DFT results

formula	case	functional	remark	¹⁷O isotropic hfcc [MHz]	oxygen-17 principal hyperfine parameter A of smallest magnitude [MHz]	¹⁷O hyperfine principal value (intermediate in magnitude) [MHz]	largest-magnitude principal value of the ¹⁷O hyperfine tensor [MHz]
amorphous 4:2:3 indium-gallium-zinc oxide	O atom (neighbours In at 2.06 Å (which has 3 O), In at 2.15 Å (6 O), In at 2.18 Å (5 O), In at 2.23 Å (5 O); 4.28 Å from the defect) at an O vacancy holding one H (charge 0; as H on metal; the missing O was bonded to 2 In and 1 Zn; nearest metals Zn at 1.8 Å, In at 1.8 Å, In at 3.3 Å, Ga at 3.5 Å and In at 3.5 Å)	HSE06 on r²SCAN geometries	not checked against measurements; a learned potential made the glass; it may ionize in a larger cell; this form is never the stable one in HSE06	-87.0	-75.0	-75.0	-112
non-crystalline Ga-Zn oxide of metal composition Ga:Zn = 5:1	O atom (neighbours Ga at 1.86 Å (which has 4 O), Ga at 1.93 Å (3 O), Ga at 1.94 Å (5 O); 2.71 Å from the defect) at an O vacancy holding one H (charge 0; as H on metal; the missing O was bonded to 2 Ga and 1 Zn; nearest metals Ga at 1.6 Å, Zn at 2.1 Å, Ga at 2.8 Å, Ga at 3.1 Å and Ga at 3.2 Å)	DFT (r2SCAN)	not checked against measurements; a learned potential made the glass; this form is never the stable one in HSE06	-105	-92.0	-93.0	-129